Formula  Case  Method  Remark  Result
the reaction H2O* + F* → HF* + OH* on Mo(110) precovered with 10.7 F per nm²  1.12 nm² cell  rev-vdW-DF2  the layer has a lower arrangement that the search missed; the layer rearranges into a higher form than its reference, and a lower one may exist  TS O···H distance (bond cleavage) 2.68 angstrom; transition-state H–F distance for the bond being formed 0.94 angstrom; imaginary frequency of the transition state (magnitude, rigid slab) 78 cm^-1; total net Bader charge of the adsorbed species in the TS geometry -0.56 e; zero-point energy correction to the forward activation energy -0.10 eV
acetylacetone dissociation (Hacac* → acac* + H*) on Ru(10-15)  Hacac: acetylacetone (enol), acac: acetylacetonate  rev-vdW-DF2  -  TS O···H distance (bond cleavage) 1.37 angstrom; imaginary frequency of the transition state (magnitude, rigid slab) 1363 cm^-1; total net Bader charge of the adsorbed species in the TS geometry -0.68 e; zero-point energy correction to the forward activation energy -0.21 eV
elementary step CHOH* → HCO* + H* on the Si-terminated (011) surface of IrSi (axes b < a < c)  -  rev-vdW-DF2  -  TS O···H distance (bond cleavage) 1.23 angstrom; imaginary frequency of the transition state (magnitude, rigid slab) 1233 cm^-1; total net Bader charge of the adsorbed species in the TS geometry -1.11 e; zero-point energy correction to the forward activation energy -0.16 eV
the reaction CH3OH* → CH3O* + H* on Si-terminated TaSi2(10-12)  -  rev-vdW-DF2  the surface itself rearranges  TS O···H distance (bond cleavage) 1.33 angstrom; imaginary frequency of the transition state (magnitude, rigid slab) 1135 cm^-1; total net Bader charge of the adsorbed species in the TS geometry -0.56 e; zero-point energy correction to the forward activation energy -0.21 eV